Calculated properties

Within r²SCAN, W at the Hf position next to a Zr vacancy in HZO (HfZrO4) (space group Pc) (polar o-phase, (001) planes stacked Hf/Zr/Hf/Zr, q = 0) (remark: such values missed their lab check) is found to have an initial-state ΔBE(O 1s) vs. defect-free crystal (single atom at r = 4.0 Å from defect center) of -0.65 eV and an initial-state ΔBE(O 1s) vs. defect-free crystal (single atom at r = 4.2 Å from defect center) of -0.69 eV.
Sr on La's site next to Y on La's site in hexagonal La2O3 (space group P-3m1) (charge -1) was studied in r²SCAN (remark: such values missed their lab check), where its initial-state ΔBE(O 1s) vs. defect-free crystal (single atom at r = 3.4 Å from defect center) equals -0.12 eV, its initial-state ΔBE(O 1s) vs. defect-free crystal (single atom at r = 3.5 Å from defect center) equals -0.21 eV, its initial-state ΔBE(O 1s) vs. defect-free crystal (single atom at r = 4.0 Å from defect center) equals -0.14 eV, its initial-state ΔBE(O 1s) vs. defect-free crystal (single atom at r = 4.1 Å from defect center) equals -0.09 eV, its initial-state ΔBE(O 1s) vs. defect-free crystal (single atom at r = 4.2 Å from defect center) equals -0.30 eV and its initial-state ΔBE(O 1s) vs. defect-free crystal (single atom at r = 4.3 Å from defect center) equals -0.12 eV.
Within r²SCAN, Lu on Hf's site next to a vacancy of O in monoclinic HfO2 (space group P21/c) (charge -1, on the O site with 4 Hf at 2.14 to 2.25 Å) (remark: such values missed their lab check) is found to have an initial-state ΔBE(O 1s) vs. defect-free crystal (single atom at r = 2.2 Å from defect center) of -0.31 eV, an initial-state ΔBE(O 1s) vs. defect-free crystal (single atom at r = 2.3 Å from defect center) of -0.24 eV, an initial-state ΔBE(O 1s) vs. defect-free crystal (single atom at r = 2.4 Å from defect center) of -0.51 eV, an initial-state ΔBE(O 1s) vs. defect-free crystal (single atom at r = 2.8 Å from defect center) of -0.60 eV, an initial-state ΔBE(O 1s) vs. defect-free crystal (single atom at r = 2.9 Å from defect center) of -0.43 eV and an initial-state ΔBE(O 1s) vs. defect-free crystal (single atom at r = 3.1 Å from defect center) of -0.14 eV.
Os at the Zr position in baddeleyite (zirconia) (net charge -2 e) was studied in r²SCAN (remark: such values missed their lab check), where its initial-state ΔBE(O 1s) vs. defect-free crystal (single atom at r = 2.0 Å from defect center) equals 0.08 eV, its O 1s BE shift vs. the defect-free crystal in the initial-state approximation (single atom 2.1 Å from the defect centre, 3rd highest in value of 3 environments at this distance) equals -0.36 eV, its initial-state ΔE_B(O 1s) w.r.t. perfect crystal (one atom at r = 2.1 Å from defect center, 2nd highest value of 3 site types at this r) equals -0.09 eV, its initial-state O 1s core-level binding-energy shift relative to the perfect crystal (single atom 2.1 Å from the defect center, highest value among 3 inequivalent sites at that distance) equals 0.11 eV, its initial-state ΔBE(O 1s) vs. defect-free crystal (single atom at r = 2.2 Å from defect center) equals -0.36 eV and its initial-state ΔBE(O 1s) vs. defect-free crystal (single atom at r = 2.3 Å from defect center) equals -0.51 eV.